First-principles data

[a learned potential (on structures that it relaxed and DFT didn't)] Li2FeAlO4 (C2221), ion: Li, by: vacancy, directions: 1: migration barrier for Li by vacancies along the easiest path, by a learned potential = 0.69 eV
[a learned potential (on structures that it relaxed and DFT didn't)] LiFeSnO4 (Pnma, #62), ion: Li, by: vacancy, directions: 1: migration barrier for Li by vacancies along the easiest path, by a learned potential = 0.23 eV